Computed values

r²SCAN + T-matrix and Boltzmann transport gives molybdenum substituting for aluminum (MoAl) in aluminium nitride (charge state +3, free-carrier scattering neglected, defect concentration 1 × 10²⁰ cm⁻³) (remark: this method missed its lab check on dopants that give free carriers; the defect's scattering is probably a little low) a phonon thermal conductivity normal to the c-axis at room temperature of 123 W/mK and a κ$_L$ ∥ c at room temperature of 115 W/mK.
PBEsol predicts that Sc-doped rutile TiO$_2$ with 1 Sc replacing Ti and 1 interstitial Li per 8 formula units (most stable configuration found, fully relaxed cell, P1 symmetry) (remark: not checked against measurements) has a calculated band gap of 2.19 eV.
collision theory for hard spheres 5 Å across predicts that the gas-phase reaction Hf(N(CH3)2)4 + Si(OH)(NH2)3 → Hf(OSi(NH2)3)(N(CH3)2)3 + HN(CH3)2 (second reactant: a molecular model of a silanol on nitride; surface modeled: silicon nitride) (remark: not checked against measurements; no saddle was found, and the real rate may be far lower) has a log10 k$_∞$ at 100 °C (upper limit, k$_∞$ in cm³ molecule⁻¹ s⁻¹) of -9.6, a log10 k$_∞$ at 200 °C (upper limit, k$_∞$ in cm³ molecule⁻¹ s⁻¹) of -9.5, a log10 k$_∞$ at 300 °C (upper limit, k$_∞$ in cm³ molecule⁻¹ s⁻¹) of -9.5 and a log10 k$_∞$ at 400 °C (upper limit, k$_∞$ in cm³ molecule⁻¹ s⁻¹) of -9.5.
HSE06 at r²SCAN's lattice gives a carbon interstitial ($\mathrm{C_{i}}$) in 4H-carborundum [P6$_3$mc, No. 186] (4H polytype, charge -2, C1 symmetry, local vibrational mode: the 2nd highest of 2) a harmonic frequency ω of 1044 cm^-1.
r²SCAN+rVV10 with PBEsol's Born charges and ε∞ predicts that SrTiO$_3$ (perovskite, 4 f.u. cell, 1 Ba in place of Sr) ((001) film at -3% biaxial strain, space group Cmm2, pseudocubic axes a ≤ b, single domain at 0 K and fixed strain) (remark: this method missed its lab check; for one orientation of the dopants; the cell is polar, so this may be a frozen ferroelectric's response; omits the quantum motion that keeps real SrTiO3 non-polar) has a mean static relative permittivity of 58.0, an out-of-plane static dielectric constant of 34.7, a static k-value in the a direction of 63.8, a zero-frequency dielectric constant for E ∥ b of 75.5 and a static ε$_r$ along c of 34.7.
ωB97M-V/SMD//B3LYP-D4 with 12 explicit outer waters predicts that the loss of H⁺ from [Cd(C$_3$H$_4$N$_2$)(H$_2$O)$_5$]²⁺ to form [Cd(C$_3$H$_4$N$_2$)(OH)(H$_2$O)$_4$]⁺ in aqueous solution (ligand, in any protonation state: imidazole) (remark: this method missed its lab check; the method's mean absolute error on like measurements is 1.6 log units) has an acid dissociation exponent at 25 °C of 9.2 and a standard reaction Gibbs energy at 25 °C of 52.2 kJ/mol.
transition-state theory on HSE06-D3(BJ)//r²SCAN+rVV10 predicts that the reaction O-H* + RuO4 → O* and (RuO4·H)* on model native oxide of W: a-WO$_3$, 4.1 OH nm⁻² (supercell area 1.46 nm², p$_{gas}$ = 10 Pa) (remark: r2SCAN+rVV10 missed its lab check on sticking probabilities; one patch of a glass that a learned potential made; the product can fall back, so it assumes a further step that takes 1 s; with estimated vibrations) has a log10 of the net rate per site in s⁻¹ at 150 °C, ignoring competing reactions of -18.9, a log10 of the net rate per site in s⁻¹ at 250 °C, ignoring competing reactions of -17.6, a log10 of the net rate per site in s⁻¹ at 350 °C, ignoring competing reactions of -16.6 and a log10 of the net rate per site in s⁻¹ at 450 °C, ignoring competing reactions of -15.9.
rev-vdW-DF2 gives the band of the N-H stretch of hydrogen-bonded NH2 bonded to Mo and Si (one mode per cell) at the reacting site after the step Mo(CO)6 → Mo(CO)5* + CO on β-Si$_3$N$_4$(0001) surface terminated with 6.0 NH$_2$ and 6.0 NH per nm² (cell covering 1.5 square nanometres) (remark: such values missed their lab check in r2SCAN+rVV10; the product may have lower forms) a harmonic frequency ω of 3198 cm^-1.
rev-vdW-DF2 gives the reaction Mo(NH)* → Mo* + NH* on Mo/N-terminated β-Mo2N(001) (remark: this method puts whole depositions too far uphill; the program warned about an electronic state) a reaction energy relative to isolated adsorbed species, without coadsorbate interactions of 0.08 eV.
transition-state theory on r²SCAN+rVV10 (no better than guessing on published processes) gives the initial uptake of MoO2Cl2 with no inhibitor on bare Ru(0001) versus amorphous HfO2 with 6.7 OH per nm² (precursor at 10 Pa) (remark: this method missed its lab check on sticking probabilities; first steps on ideal surfaces, not a film's selectivity; one patch of a glass that a learned potential made; this approach missed its lab check on selectivity; uptake on Ru(0001) may be too high) a log10(R_Ru(0001)/R_HfO$_2$) for uptake at 250 °C of 0.0, a log10(R_Ru(0001)/R_HfO$_2$) for uptake at 400 °C of 0.0 and a log10(R_Ru(0001)/R_HfO$_2$) for uptake at 550 °C of 0.0.
r2SCAN predicts that the interstitial N$_2$ molecule in InGaZnO$_4$ (amorphous, low density, 5.53 g/cm³) (void-adjacent site where it sits as molecular N$_2$ in charge state 0, neither N bonded to a metal, E$_F$ at the CBM, relative to N$_2$ gas) (remark: a learned potential made the glass; not checked against measurements; without dispersion; one site in one model) has an E^f (q = 0) of 0.01 eV.
detailed balance with unit sticking on RPBE//rev-vdW-DF2 predicts that the CH$_2$CCHCCH/Mo(111) adsorption system (remark: the same calculation in rev-vdW-DF2 missed its lab check on binding energies) has a log10(k$_d$/s⁻¹) for desorption at 200 °C of -19.3, a log10(k$_d$/s⁻¹) for desorption at 300 °C of -12.4 and a log10(k$_d$/s⁻¹) for desorption at 400 °C of -7.6.
r2SCAN gives wurtzite ZnO with scandium substituted on 4.17% of cation sites and a compensating cation-vacancy concentration of 2.08% of cation sites (zero stress, single Zn$_{45}$Sc$_2$O$_{48}$ SQS, homogeneous polarization switching via the nonpolar h-BN-like phase) a spontaneous polarization P$_s$ (half the switched charge along c) of 82.0 μC cm⁻².
DD-r²SCAN gives a copper interstitial ($\mathrm{Cu_{i}}$) in α-aluminium oxide (most stable configuration of each charge state) (remark: the supercell may bias an open shell's anisotropy; not checked against measurements) a gradient of formation energy against tensile biaxial strain, (001) plane, charge +3, p-type limit (E$_F$ at VBM) of 77 meV/% and a formation energy strain slope, uniaxial tension ∥ [100], q = +3, E$_F$ − E$_{VBM}$ = 0 of 27 meV/%.
RPBE//r²SCAN+rVV10 predicts that a full inhibitor layer of butanethiol (bound by BuSH → C4H9S* + ½ H2) on clean Cu(111) (lateral cell area 1.48 nm², 6.1 molecules per square nanometre) (remark: r2SCAN+rVV10 missed its lab check on layers' densities and losses) has a mean reaction energy, ΔE$_{rxn}$, per molecule of 0.09 eV and a reaction energy of re-inserting the least stable molecule into the layer of 0.62 eV.
ωB97M-V//ωB97X-D3(BJ) predicts that the gas-phase dissociative electron attachment e⁻ + AlMeCl2 → AlMeCl + Cl⁻ (remark: not checked against measurements) has a thermodynamic energy threshold E$_{thr}$ at 0 K of 1.59 eV.
HSE06-D3(BJ)//r²SCAN+rVV10 gives the reaction Hf* + HCOOH(g) → Hf(HCOO)* + H* (on O) at a top Hf atom (originally bonded to 6 O) on m-HfO$_2$(-111), clean surface (simulation cell with a 1.31 nm² cross-section parallel to the surface) (remark: not checked against measurements) a reaction energy of the ligand's uptake of -2.83 eV.
HISS gives a Si DB (Ge, O and Si back bonds) + S near the interface of HfO$_2$/SiO$_2$ with Si$_{0.75}$Ge$_{0.25}$(001) pseudomorphic to Si (depth 0.6 Å in Si$_{0.75}$Ge$_{0.25}$ from interface 1, upper Si$_{0.75}$Ge$_{0.25}$(001)/SiO$_2$ interface) (remark: one site in one model; shallow levels aren't counted; a lower structure may be missing; the passivant also bonds to other atoms; the defect moves or rebonds away from this site) a stable charge state q at E$_F$ = E$_V$ (Si$_{0.75}$Ge$_{0.25}$) of 1 e and an equilibrium charge state with E$_F$ at the conduction band edge of Si$_{0.75}$Ge$_{0.25}$ of -1 e.
scalar-relativistic PBE0 predicts that an isolated pair of neutral Zn and As atoms (lowest electronic state found, relative to the separate atoms) (remark: not checked against measurements) has an interaction potential at an internuclear distance of 0.25 Å of 10089.4 eV, an interaction potential at an internuclear distance of 0.3 Å of 6659.8 eV, an interaction potential at an internuclear distance of 0.35 Å of 4398.5 eV, an interaction potential at an internuclear distance of 0.4 Å of 3003.4 eV, an interaction potential at an internuclear distance of 0.45 Å of 2137.9 eV and an interaction potential at an internuclear distance of 0.5 Å of 1564.9 eV.
r2SCAN gives interstitial Cl in amorphous In-Ga-Zn oxide (In:Ga:Zn = 2:3:1) (charge -1, as a chloride ion, with Cl bonded to In at 2.62 Å, Ga at 2.66 Å, In at 2.69 Å, In at 2.72 Å) (remark: a learned potential made the glass) a largest harmonic vibrational wavenumber with only the defect atoms free to move of 252 cm^-1 and a Bader effective charge of that Cl of -0.68 e.
r²SCAN+rVV10 gives a freestanding (111)-oriented Hf$_{0.5}$Zr$_{0.5}$O$_2$ thin film 5 cation layers thick, cut from the ferroelectric orthorhombic Pca2_1 phase (polar axis c, Hf and Zr in alternate planes, with 1 × (3 O replaced by 2 N) on each face per 45 Å² cell) (remark: not checked against measurements; includes the effect of the field from its faces' net charge) a slab excess energy over the bulk crystal and isolated NH$_3$ and H$_2$O at 0 K, divided by the combined area of both faces of 3.446 J/m2, an energy above the monoclinic bulk (space group P21/c), with NH$_3$ and H$_2$O referenced to the free molecules at 0 K of 1015.0 meV per cation and a reaction energy per 3 O replaced by 2 N in the bare film, consuming NH$_3$ and releasing H$_2$O (negative if favorable) of 5.054 eV.
LAK on r²SCAN geometries predicts that an O atom (of a hydroxyl; neighbours Zn at 2.02 Å (which has 4 O), In at 2.20 Å (6 O), In at 2.26 Å (6 O); H at 1.002 Å; 1.0 Å from the defect) at interstitial H (charge -1; as a hydroxyl; nearest metals Zn at 2.4 Å, Zn at 2.7 Å, In at 2.7 Å, In at 2.7 Å and In at 2.8 Å) in amorphous InGaZnO_x (In/Ga/Zn molar ratio 1/3/6) (remark: such values missed their lab check; a learned potential made the glass; metals trap two of the electrons, and in HSE06 such forms are almost never as stable as charge +1; includes a lasting rearrangement of the glass; the sign means little, as η is near 1) has a ¹⁷O quadrupole coupling constant (C_Q) of -4.51 MHz and a η (EFG) of 0.77.
r²SCAN+rVV10 predicts that ZrO$_2$ in the polar orthorhombic Pca2_1 structure with Y replacing 6.25% and Sc replacing 6.25% of the cations, charge-balanced by vacancies on 3.12% of the O sites (cell and ions relaxed to zero stress, single Zr$_{28}$Y$_2$Sc$_2$O$_{62}$ SQS cell) (remark: not checked against measurements; a more distorted form of the stress-free polar phase is lower) has a Hill-averaged bulk modulus of 207 GPa and a VRH shear modulus of 91 GPa.
PBEsol + a wind-force scattering model gives the exchange of a solute Al atom with a neighboring Ru vacancy in ruthenium metal [P6$_3$/mmc, No. 194] (jump vector (0.33, 0.67, 0.5) in fractional coordinates, jump length 2.64 Å) (remark: the same calculation in r2SCAN missed its lab check; its sign is often wrong in transition metals) an electron-wind coefficient K = Z*$_{wind}$ ρ for current along the jump (negative for a push along the electron flow) of 70 μΩ-cm.
transition-state theory on r²SCAN+rVV10 gives the reaction Hf(NMe2)4 → C8H23HfN4* + H* (by C-H scission; Hf(NMe2)4 = tetrakis(dimethylamido)hafnium) at a full inhibitor layer of C6H6 (bound by C6H6 → C6H5* + ½ H2; 2.7 per nm²) on clean W(110) (supercell area 1.48 nm², p$_{gas}$ = 10 Pa) (remark: not checked against measurements; a product has no bond to the surface, and might desorb; assumes that the H is carried off; with estimated vibrations) a log10 of the net rate per site in s⁻¹ at 150 °C, ignoring competing reactions of -13.5, a log10 of the net rate per site in s⁻¹ at 250 °C, ignoring competing reactions of -12.2 and a log10 of the net rate per site in s⁻¹ at 350 °C, ignoring competing reactions of -11.3.
ωB97X-D3(BJ) predicts that gaseous Ir(Me-amd)⁺ (doublet, cation of: (N,N'-dimethylacetamidinato)iridium) has a minimum center–ligand bond length r(Ir–N) of 1.911 Å, a largest Ir–N separation between centre and ligand of 1.930 Å and a N–Ir–N angle of 66 degrees.
scalar-relativistic r²SCAN gives a free pair of neutral hydrogen and sodium atoms (lowest-energy electronic state found) an E$_{HOMO}$ at R = 0.6 Å of -4.58 eV, an E$_{HOMO}$ at R = 0.7 Å of -4.54 eV, an E$_{HOMO}$ at R = 0.8 Å of -4.49 eV, an E$_{HOMO}$ at R = 0.9 Å of -4.47 eV, an E$_{HOMO}$ at R = 1 Å of -4.46 eV and an E$_{HOMO}$ at R = 1.1 Å of -4.46 eV.
r²SCAN-D4//ωB97X-D3(BJ) predicts that dissociative ionization of gaseous TiCl$_3$(NH$_3$) to TiCl$_3$⁺ + NH$_3$ + 2e⁻ by electron impact (remark: not checked against measurements) has a thermodynamic energy threshold E$_{thr}$ at 0 K of 9.83 eV.
LAK on r²SCAN geometries gives a Zn atom (bonded to 4 O; 3.79 Å from the defect) at an O vacancy holding one H (charge +1; as H on metal; the missing O was bonded to 1 In and 4 Zn; nearest metals Zn at 1.8 Å, Zn at 2.2 Å, In at 2.2 Å, Zn at 2.6 Å and Zn at 2.7 Å) in non-crystalline In-Zn oxide of metal composition In:Zn = 1:5 (remark: such values missed their lab check; a learned potential made the glass; the sign means little, as η is near 1) a ⁶⁷Zn quadrupole coupling C_Q (eQV_zz/h) of -18.7 MHz.
rev-vdW-DF2//r²SCAN+rVV10 predicts that the removal of one surface atom as SiH2(g) on Si(111), with one H on each top Si atom, after adsorbing 6.9 H per nm² (1.15 nm² cell) (remark: not checked against measurements; a rebuilt layer, which a real surface needn't reach; an upper bound) has an energy of removal at the most favourable site found, using surface ligands where any are needed of 2.36 eV.
scalar-relativistic r²SCAN predicts that a free pair of neutral carbon and indium atoms (lowest-energy electronic state found) has an energy spacing of the two most stable electronic configurations identified at an interatomic distance of 0.45 Å of 0.05 eV, an energy spacing of the two most stable electronic configurations identified at an interatomic distance of 1.1 Å of 1 eV, an energy spacing of the two most stable electronic configurations identified at an interatomic distance of 1.5 Å of 0.70 eV, an energy spacing of the two most stable electronic configurations identified at an interatomic distance of 1.6 Å of 0.13 eV and an energy spacing of the two most stable electronic configurations identified at an interatomic distance of 1.8 Å of 0.72 eV.
PBEsol gives polar orthorhombic (Pca21) HfO2 with N on 9.38% of the anion sites and compensating vacancies on 4.69% of the O sites (stress-free, Hf32O55N6 cell, single domain, axis 1 the long one and 3 along the polarization as counted from fluorite) (remark: not checked against measurements) a piezoelectric charge constant d33 of 0.4 pm/V, a piezoelectric charge constant d31 of -1.2 pm/V, a piezoelectric charge constant d32 of -1.8 pm/V, a piezoelectric charge constant d15 of 0.3 pm/V, a piezoelectric charge constant d24 of 10.2 pm/V and a d33,f (clamped film, along c) of -0.53 pm/V.